Computed values

crystal, space group, functional, remark, heat of formation [eV/atom]
Tl4Ca2SrO9, #155, MACE-MPA-0+D3(BJ) (machine-learned potential), -, -1.7
GaZnCd4N2, #187, MS0, doubtful: it includes the strain energy of another functional's geometry, 0.6
Ge3SnSeTe3, #160, MACE-MPA-0 (machine-learned potential), -, -0.2
Pt2VMoSe8, #3, SevenNet-l3i5 (machine-learned potential), doubtful: it includes the strain energy of another functional's geometry, -0.5